DFT results

When a (1 1 0)-oriented surface of orthorhombic MgCdSSe [#31] (10.8 Å film) is calculated with HSE06 hybrid DFT, the electron affinity is 3.7 eV.
When a neutral Mo interstitial in MoO2Cl2 [Cc] (30-atom cell, from the pure elements) is calculated with DFT-LDA (remark: doubtful: it includes the strain energy of another functional's geometry), the defect formation energy is 0.7 eV.